Computed values

With PBEsol, we obtain for an atomically thin sheet of ScTeI a theoretical electronic band gap of 1.2 eV.